First-principles data

NiSi2 (Fm-3m), Ru migration by the vacancy mechanism, on Ni's site, paired with a vacancy of Ni / PBEsol on r2SCAN geometries (remark: the same calculation in r2SCAN missed its lab check; an upper bound) / activation energy for diffusion with a frozen-in vacancy concentration 3.98 eV
hexagonal germanium oxide, Se_{O} center / DD-RSH-CAM (remark: this charge state isn't settled) / nearest-neighbour Se–O distance, charge state +4 1.72 Å / off-center distance of the Se dopant, charge state +4 1.12 Å / nearest-neighbour Se–O distance, charge state +3 1.69 Å / off-center distance of the Se dopant, charge state +3 1.19 Å / nearest-neighbour Se–O distance, charge state +2 1.86 Å / off-center distance of the Se dopant, charge state +2 1.26 Å
In-Ga-O in the amorphous phase (In:Ga at. ratio 3:1), In atom (bonded to 5 O at 2.05 to 2.14 Å), no defects, quench #8 / HSE06 on r2SCAN geometries (remark: such values missed their lab check, which had only other elements; a learned potential made the glass) / C_Q(¹¹⁵In) -108 MHz
the reaction Ru(Me-amd)2(CO)2* → Ru(Me-amd)(CO)2* + Me-amd* on Ru(0001) precovered with 5.0 O per nm², 1.59 nm² cell, Me-amd: N,N'-dimethylacetamidinate / harmonic transition-state theory on RPBE//rev-vdW-DF2 (remark: may be too fast, as any rise to the separated fragments isn't counted; the reactant is unbound in this method, so this means little) / log10 of the forward rate constant in s⁻¹ at 200 °C 9.2 / log10 of the forward rate constant in s⁻¹ at 300 °C 10.0 / log10 of the forward rate constant in s⁻¹ at 400 °C 10.5
O vacancy near the interface of SiO2 on Si-strained Si0.75Ge0.25(001), 5.7 Å into the amorphous SiO2 from interface 1, total charge 0, reaction: Si-Si + NH3 → Si-NH2 + H-Si / HISS + transition-state theory with a kT/h prefactor (remark: one path at one site in one model; an end point may not be fully relaxed; may include a change elsewhere in the stack; the path dips below its start; not checked against measurements) / decadic logarithm of the forward rate constant in 1/s, corrected for zero-point energy, at 125 °C 2.1 / decadic logarithm of the forward rate constant in 1/s, corrected for zero-point energy, at 400 °C 6.8
adsorbate cyclo[CCCCCHCH] on a Ti5Si3(0001) slab with Si and Ti both in the terminating layer / rev-vdW-DF2 (remark: the program warned about an electronic state) / sum of net atomic Bader charges over the adsorbate -2.80 e / work function change upon adsorption at one adsorbate per 1.44 nm² -0.02 eV / top harmonic vibrational frequency of the adsorbed species 3079 1/cm
bilayer of a-HfO2 on top of a-Al2O3, O atom (bonded to 1 Al at 1.95 Å and 3 Hf at 2.15 to 2.25 Å; 4.5 Å from the defect's centre; 1.2 Å into the amorphous HfO2 from the interface) at interstitial H (charge -1; 3.5 Å into the amorphous HfO2 from the interface) in a stack / r2SCAN ΔSCF on HSE06 geometries (remark: atoms' shifts narrowly missed their lab check; one small model of the interface; includes a wider rearrangement of the stack) / ΔE_B(O 1s) referenced to the average line position inside the a-HfO2 layer without the defect 0.37 eV
(Hf, C)-codoped zb-AlN (Hf on 2.08% of cation sites, C on 2.08% of anion sites), zero external stress, random alloy modelled by one Al47HfCN47 SQS / LDA (remark: not checked against measurements) / a lattice parameter 4.358 Å
wurtzite AlN (P63mc), Y on Al's site next to Zn on Al's site, charge +1, spin 1, about C1 symmetry, nucleus: N with 3 Al at 1.91 Å and 1 Zn at 2.19 Å, 3.31 Å from the atom with the most spin / PBEsol on HSE06 geometries / ¹⁴N isotropic hyperfine coupling constant 4.33 MHz / dipolar hyperfine coupling T of ¹⁴N (A∥ = A_iso + 2T) 8.45 MHz / ¹⁴N NQCC 3.47 MHz / Voronoi spin population of the atom 0.363 electrons
rutile (titania), Os_{Ti} center, charge +3, spin 1/2, about D2h symmetry, nucleus: O with 3 Ti at 1.91 to 1.97 Å, 5.45 Å from the atom with the most spin, mean of 4 alike / HSE06 / smallest-magnitude principal value of the ¹⁷O hyperfine tensor -1.76 MHz / ¹⁷O principal hyperfine coupling constant (middle by magnitude) -1.78 MHz / ¹⁷O A-tensor eigenvalue of largest magnitude -2.20 MHz / core-polarization contribution to the ¹⁷O isotropic hyperfine coupling constant 0.00 MHz
amorphous In-Ga-Zn oxide (In:Ga:Zn = 2:3:1), In atom (bonded to 5 O; to 6 O without the defect; 2.44 Å from the defect) at an O vacancy (charge 0; the missing O was bonded to 1 In, 1 Ga and 2 Zn; nearest metals Ga at 1.3 Å, Zn at 1.8 Å, Zn at 1.9 Å, In at 2.4 Å and In at 3.3 Å) / HSE06 on r2SCAN geometries (remark: such values missed their lab check, which had only other elements; a learned potential made the glass; the sign means little, as η is near 1) / C_Q(¹¹⁵In) -364 MHz
hafnium zirconate (No. 7), N_{O}–Sr_{Hf} pair, polar orthorhombic phase, Hf and Zr in alternate (001) planes, charge -1, at a 4-fold site of O, C1 symmetry, local vibrational mode: the only one, mainly a stretch of O-N / r2SCAN (remark: may lie within the host's longitudinal optical band) / kinetic energy distribution (KED) fraction for the N atom in the defect 0.44 / normalized kinetic energy distribution (KED) weight in the mode for a neighboring O atom 1.53 Å away from the defect's N 0.42
iridium (No. 225), Ar diffusing interstitially, at the energy maximum along the 3D migration pathway, Ar 4-fold coordinated by Ir, host Ir pushed off regular sites / r2SCAN / Bader charge on Ar -0.13 e / QTAIM atomic basin volume of Ar 10.9 Å^3
amorphous In-Ga-Zn-O (In:Ga:Zn = 2:1:3), Zn atom (bonded to 3 O; 3.81 Å from the defect) at interstitial H (charge +1; as a hydroxyl; nearest metals Zn at 2.4 Å, Zn at 2.4 Å, In at 2.5 Å, In at 2.6 Å and In at 2.7 Å) / LAK on r2SCAN geometries (remark: such values missed their lab check; a learned potential made the glass) / ⁶⁷Zn NMR quadrupolar coupling parameter C_Q 45.9 MHz
lone Ru adatom at a step of Nb(110) whose edge runs along a close-packed row / RPBE (remark: the same calculation in r2SCAN+rVV10 missed its lab check on barriers; the adatom is metastable, as it's lower once it enters or rearranges the surface; the slab's magnetism may be an artefact) / hop barrier on the terrace at the top of the step 0.425 eV / diffusion barrier for hopping along the lower step edge 0.425 eV / step-edge crossing barrier for a downward hop, referenced to the adatom at the upper edge 1.406 eV / ΔE_ES for the hopping mechanism, E_TS(descent) − E_TS(terrace) 0.968 eV / exchange barrier for interlayer transport down the step, measured from the upper-edge site 0.526 eV / E_ES (exchange), descent saddle relative to terrace saddle 0.088 eV
amorphous MgAl2O4, one He atom / transition-state theory on PBE0-D3(BJ) on r2SCAN+rVV10 geometries (remark: not checked against measurements; a learned potential made the glass; uncertain by an order of magnitude or more; a real film may be far more permeable) / median log10 gas permeability over 5 cells (mol·m⁻¹·s⁻¹·Pa⁻¹, dilute limit, 25 °C) -39.7 / median log10 gas permeability over 5 cells (mol·m⁻¹·s⁻¹·Pa⁻¹, dilute limit, 200 °C) -30.0 / median log10 gas permeability over 5 cells (mol·m⁻¹·s⁻¹·Pa⁻¹, dilute limit, 400 °C) -25.1